HfNiGa [P-62m, No. 189], (0001)-oriented surface
functional: the study of adsorption in the RPA (on RPBE's orbitals and structures)
RPA energy of H at the top site relative to its most stable non-top site: 0.30 eV

NiPtGe2 [P21/m, No. 11], (011)-oriented surface
functional: the study of adsorption in the RPA (on RPBE's orbitals and structures)
RPA energy of H at the top site relative to its most stable non-top site: -0.31 eV